DFT results

When Pd<sub>8</sub>AuIn<sub>2</sub> (space group C2/m) is calculated with GGA-PBEsol, the elastic-constant Debye temperature T<sub>D</sub> is 279.7 K.
We ran GGA-PBEsol on Ti<sub>3</sub>CN<sub>2</sub> (space group Cmcm) and found that its elastic-constant Debye temperature T<sub>D</sub> is 975.3 K.
When RuCu<sub>8</sub> (space group I4/mmm) is calculated with GGA-PBEsol, the elastic-constant Debye temperature T<sub>D</sub> is 351.1 K.
We ran optB88-vdW on ZnGeSbP (space group I212121) and found that its elastic-constant Debye temperature T<sub>D</sub> is 287.8 K.
When Ga<sub>5</sub>AlN<sub>3</sub>As<sub>3</sub> (space group P31m) is calculated with GGA-PBEsol, the elastic-constant Debye temperature T<sub>D</sub> is 365.2 K.
We ran GGA-PBEsol on CoRuP<sub>2</sub> (space group P2<sub>1</sub>/m) and found that its elastic-constant Debye temperature T<sub>D</sub> is 539.8 K.
When LuScNb<sub>2</sub>O<sub>8</sub> (space group P2) is calculated with SevenNet-0 (machine-learned potential), the elastic-constant Debye temperature T<sub>D</sub> is 419.1 K.
When Sb<sub>3</sub>As<sub>5</sub>Te<sub>6</sub> (space group Pm) is calculated with MACE-MPA-0 (machine-learned potential), the elastic-constant Debye temperature T<sub>D</sub> is 178.6 K.
When In2Al3O8 (space group C2/m) is calculated with MACE-MPA-0 (machine-learned potential), the elastic-constant Debye temperature T<sub>D</sub> is 491.5 K.
When Fr<sub>4</sub>K<sub>2</sub>I<sub>5</sub>Cl (space group P-3m1) is calculated with PET-MAD-S 1.6 (machine-learned potential), the elastic-constant Debye temperature T<sub>D</sub> is 92.31 K.
We ran GGA-PBEsol on Sc<sub>2</sub>Pt<sub>4</sub>AlSi (space group Amm2) and found that its elastic-constant Debye temperature T<sub>D</sub> is 317.6 K.
We ran GGA-PBEsol on KNi<sub>2</sub>Sb<sub>2</sub>P<sub>2</sub> (space group Immm) and found that its elastic-constant Debye temperature T<sub>D</sub> is 264.8 K.
When Pb7S5Se2 (space group P-1) is calculated with GGA-PBEsol (remark: doubtful: it relaxed to a cell whose proportions differ from the given one's by over 8%), the elastic-constant Debye temperature T<sub>D</sub> is 222.5 K.
When Y5SiSe5 (space group C2/m) is calculated with GGA-PBEsol, the elastic-constant Debye temperature T<sub>D</sub> is 321.6 K.
When ZrNb<sub>2</sub>Mo<sub>2</sub> (space group Cmcm) is calculated with GGA-PBEsol, the elastic-constant Debye temperature T<sub>D</sub> is 291.2 K.
We ran PET-MAD-S 1.6 (machine-learned potential) on Ta<sub>4</sub>GaTeSe<sub>3</sub>S<sub>4</sub> (space group R3m) and found that its elastic-constant Debye temperature T<sub>D</sub> is 226.7 K.
When TiV<sub>5</sub>S<sub>6</sub> (space group P-31m) is calculated with PET-OMat-S (machine-learned potential), the elastic-constant Debye temperature T<sub>D</sub> is 646.7 K.
When Li<sub>3</sub>PTe<sub>4</sub> (space group Pmn2<sub>1</sub>) is calculated with PET-OMat-S (machine-learned potential), the elastic-constant Debye temperature T<sub>D</sub> is 157.5 K.
When Zr3GaSe (space group Cmcm) is calculated with MACE-MPA-0 (machine-learned potential) (remark: doubtful: it relaxed to a cell whose proportions differ from the given one's by over 8%), the elastic-constant Debye temperature T<sub>D</sub> is 302.2 K.
We ran GGA-PBEsol on MgIrP (space group Pnma) and found that its elastic-constant Debye temperature T<sub>D</sub> is 349.5 K.
We ran r²SCAN on Hf<sub>2</sub>CuGe (space group P2<sub>1</sub>/m) and found that its elastic-constant Debye temperature T<sub>D</sub> is 324.2 K.
When BaSrTiSnO<sub>6</sub> (space group F-43m) is calculated with GGA-PBEsol, the elastic-constant Debye temperature T<sub>D</sub> is 566.8 K.
When RbLiCuAs (space group P2<sub>1</sub>/m) is calculated with GGA-PBEsol, the elastic-constant Debye temperature T<sub>D</sub> is 198.4 K.
When Ta3TiC3Si (space group Cm) is calculated with r²SCAN, the elastic-constant Debye temperature T<sub>D</sub> is 431.3 K.
We ran LDA on RbAlS<sub>2</sub> (space group C2/c) and found that its elastic-constant Debye temperature T<sub>D</sub> is 220.2 K.
When In<sub>5</sub>AlP<sub>6</sub> (space group R3) is calculated with PET-OMAD-S (machine-learned potential), the elastic-constant Debye temperature T<sub>D</sub> is 302.4 K.
When NbMoCo<sub>4</sub> (space group P-3m1) is calculated with GGA-PBEsol, the elastic-constant Debye temperature T<sub>D</sub> is 505.9 K.
When LaPdSn (space group Pnma) is calculated with r²SCAN, the elastic-constant Debye temperature T<sub>D</sub> is 219.2 K.
When Ga<sub>3</sub>AlP<sub>2</sub>As<sub>2</sub> (space group Fmm2) is calculated with r²SCAN, the elastic-constant Debye temperature T<sub>D</sub> is 408.9 K.
We ran PET-OMat-S (machine-learned potential) on Cu3Sc2AlSiSe8 (space group P-4) and found that its elastic-constant Debye temperature T<sub>D</sub> is 212.4 K.
We ran GGA-PBEsol on CaNb<sub>2</sub>IrPt (space group Fmm2) and found that its elastic-constant Debye temperature T<sub>D</sub> is 274.8 K.
We ran GGA-PBEsol on Cs<sub>2</sub>SnCl<sub>3</sub>Br (space group I4mm) and found that its elastic-constant Debye temperature T<sub>D</sub> is 138.7 K.